Calculated properties

r²SCAN predicts that an O atom (bonded to 2 Ga and 2 Zn; to 2 Ga and 1 Zn without the defect; 2.96 Å from the defect) at an O vacancy (charge 0; the missing O was bonded to 2 Ga and 1 Zn; nearest metals Ga at 1.6 Å, Zn at 1.7 Å, Ga at 2.8 Å, Zn at 3.0 Å and Ga at 3.2 Å) in amorphous oxide of Ga and Zn in the atomic ratio 1:1 (remark: not checked against measurements; a learned potential made the glass; with the core hole its sign may differ) has an initial-state O 1s core-level binding energy shift relative to the O average in the defect-free film of 0.27 eV and an initial-state O 1s core-level binding energy shift relative to the same atom in the defect-free structure of -0.28 eV. r²SCAN gives an O atom (bonded to 3 In and 1 Zn; 3.56 Å from the defect) at interstitial H (charge -1; as a hydroxyl; nearest metals Zn at 2.5 Å, Zn at 2.6 Å, In at 2.7 Å, In at 2.8 Å and In at 2.9 Å) in amorphous oxide of In and Zn in the atomic ratio 2:1 (remark: not checked against measurements; a learned potential made the glass; metals trap two of the electrons, and in HSE06 such forms are almost never as stable as charge +1; includes a lasting rearrangement of the glass; without the cell's charged background, about 0.2 eV higher per unit of positive charge; with the core hole its sign may differ) an initial-state O 1s core-level binding energy shift relative to the O average in the defect-free film of -0.05 eV and an initial-state O 1s core-level binding energy shift relative to the same atom in the defect-free structure of -0.23 eV. r²SCAN predicts that an O atom (bonded to 1 In and 2 Ga; 3.02 Å from the defect) at interstitial H (charge +1; as a hydroxyl; nearest metals Zn at 2.3 Å, Zn at 2.5 Å, Zn at 2.8 Å, Ga at 3.1 Å and Zn at 3.1 Å) in amorphous In-Ga-Zn oxide (In:Ga:Zn = 3:1:2) (remark: not checked against measurements; a learned potential made the glass; without the cell's charged background, about 0.2 eV higher per unit of positive charge; with the core hole its sign may differ) has an initial-state O 1s core-level binding energy shift relative to the O average in the defect-free film of 0.02 eV and an initial-state O 1s core-level binding energy shift relative to the same atom in the defect-free structure of -0.09 eV. r²SCAN gives an O atom (of a hydroxyl; neighbours In at 2.14 Å (which has 5 O), In at 2.37 Å (6 O), In at 2.43 Å (5 O); H at 0.986 Å; 0.99 Å from the defect) at interstitial H (charge +1; as a hydroxyl; nearest metals In at 2.5 Å, In at 2.6 Å, In at 2.8 Å, In at 2.9 Å and Ga at 3.1 Å) in amorphous oxide with a metal composition of In:Ga:Zn = 2:3:1 (remark: not checked against measurements; a learned potential made the glass; without the cell's charged background, about 0.2 eV higher per unit of positive charge; with the core hole its sign may differ) an initial-state O 1s core-level binding energy shift relative to the O average in the defect-free film of 1.16 eV and an initial-state O 1s core-level binding energy shift relative to the same atom in the defect-free structure of 1.57 eV. r²SCAN predicts that an O atom (bonded to 2 In and 1 Ga; to 1 In, 1 Ga and 1 Zn without the defect; 2.54 Å from the defect) at interstitial H (charge -1; as H on metal; nearest metals Ga at 1.6 Å, In at 2.1 Å, Zn at 2.9 Å, Zn at 3.4 Å and Zn at 3.4 Å) in amorphous In-Ga-Zn oxide (In:Ga:Zn = 1:2:1) (remark: not checked against measurements; a learned potential made the glass; usually not the lowest form at this charge; includes a lasting rearrangement of the glass; without the cell's charged background, about 0.2 eV higher per unit of positive charge; with the core hole its sign may differ) has an initial-state O 1s core-level binding energy shift relative to the O average in the defect-free film of -0.87 eV and an initial-state O 1s core-level binding energy shift relative to the same atom in the defect-free structure of -0.34 eV. r²SCAN gives an O atom (bonded to 4 Zn; 3.98 Å from the defect) at interstitial H (charge -1; as H on metal; nearest metals Zn at 1.6 Å, In at 2.2 Å, Zn at 2.4 Å, Zn at 3.1 Å and In at 3.3 Å) in amorphous oxide of In and Zn in the atomic ratio 1:2 (remark: not checked against measurements; a learned potential made the glass; usually not the lowest form at this charge; without the cell's charged background, about 0.2 eV higher per unit of positive charge; with the core hole its sign may differ) an initial-state O 1s core-level binding energy shift relative to the O average in the defect-free film of -0.06 eV and an initial-state O 1s core-level binding energy shift relative to the same atom in the defect-free structure of -0.11 eV. r²SCAN predicts that an O atom (of a hydroxyl; neighbours Ga at 1.86 Å (which has 4 O), In at 2.11 Å (6 O); H at 0.986 Å; 0.99 Å from the defect) at interstitial H (charge -1; as a hydroxyl; nearest metals Ga at 2.2 Å, Ga at 2.4 Å, In at 2.7 Å, In at 3.0 Å and Ga at 3.2 Å) in amorphous oxide of In and Ga in the atomic ratio 1:5 (remark: not checked against measurements; a learned potential made the glass; metals trap two of the electrons, and in HSE06 such forms are almost never as stable as charge +1; includes a lasting rearrangement of the glass; without the cell's charged background, about 0.2 eV higher per unit of positive charge; with the core hole its sign may differ) has an initial-state O 1s core-level binding energy shift relative to the O average in the defect-free film of 0.10 eV and an initial-state O 1s core-level binding energy shift relative to the same atom in the defect-free structure of -0.47 eV. r²SCAN gives an O atom (bonded to 1 Ga and 3 Zn; 3.91 Å from the defect) at interstitial H (charge -1; as a hydroxyl; nearest metals Zn at 2.4 Å, Zn at 2.5 Å, Ga at 2.6 Å, Zn at 2.7 Å and Ga at 3.2 Å) in amorphous Ga-Zn oxide (Ga:Zn = 1:2) (remark: not checked against measurements; a learned potential made the glass; the structure isn't a minimum in HSE06; metals trap two of the electrons, and in HSE06 such forms are almost never as stable as charge +1; includes a lasting rearrangement of the glass; without the cell's charged background, about 0.2 eV higher per unit of positive charge; with the core hole its sign may differ) an initial-state O 1s core-level binding energy shift relative to the O average in the defect-free film of 0.80 eV and an initial-state O 1s core-level binding energy shift relative to the same atom in the defect-free structure of 0.58 eV. r²SCAN predicts that an O atom (bonded to 2 In and 2 Zn; 3.78 Å from the defect) at interstitial H (charge +1; as a hydroxyl; nearest metals Zn at 2.4 Å, Zn at 2.4 Å, Zn at 2.5 Å, Zn at 2.7 Å and In at 2.7 Å) in amorphous In-Ga-Zn oxide (In:Ga:Zn = 1:1:4) (remark: not checked against measurements; a learned potential made the glass; without the cell's charged background, about 0.2 eV higher per unit of positive charge; with the core hole its sign may differ) has an initial-state O 1s core-level binding energy shift relative to the O average in the defect-free film of 0.49 eV and an initial-state O 1s core-level binding energy shift relative to the same atom in the defect-free structure of -0.02 eV. r²SCAN gives an O atom (bonded to 1 In, 1 Ga and 2 Zn; 2.70 Å from the defect) at an O vacancy (charge +2; the missing O was bonded to 1 In, 2 Ga and 1 Zn; nearest metals In at 2.3 Å, Ga at 2.3 Å, Ga at 2.4 Å, Zn at 2.9 Å and Ga at 3.0 Å) in amorphous In-Ga-Zn oxide (In:Ga:Zn = 3:2:1) (remark: not checked against measurements; a learned potential made the glass; without the cell's charged background, about 0.2 eV higher per unit of positive charge; with the core hole its sign may differ) an initial-state O 1s core-level binding energy shift relative to the O average in the defect-free film of 0.44 eV and an initial-state O 1s core-level binding energy shift relative to the same atom in the defect-free structure of 0.14 eV. r²SCAN predicts that an O atom (bonded to 2 In and 1 Zn; 3.61 Å from the defect) at an O vacancy (charge +2; the missing O was bonded to 2 Ga and 1 Zn; nearest metals Zn at 2.1 Å, Ga at 2.4 Å, Zn at 2.9 Å, Ga at 2.9 Å and In at 3.1 Å) in non-crystalline InGaZnO₄ (remark: not checked against measurements; a learned potential made the glass; without the cell's charged background, about 0.2 eV higher per unit of positive charge; with the core hole its sign may differ) has an initial-state O 1s core-level binding energy shift relative to the O average in the defect-free film of -0.41 eV and an initial-state O 1s core-level binding energy shift relative to the same atom in the defect-free structure of 0.00 eV. r²SCAN gives an O atom (bonded to 2 In and 1 Zn; 3.80 Å from the defect) at an O vacancy (charge 0; the missing O was bonded to 3 In and 1 Zn; nearest metals In at 1.8 Å, In at 2.1 Å, Zn at 2.4 Å, In at 2.4 Å and Ga at 2.9 Å) in amorphous oxide with a metal composition of In:Ga:Zn = 3:1:1 (remark: not checked against measurements; a learned potential made the glass; with the core hole its sign may differ) an initial-state O 1s core-level binding energy shift relative to the O average in the defect-free film of 0.11 eV and an initial-state O 1s core-level binding energy shift relative to the same atom in the defect-free structure of 0.06 eV.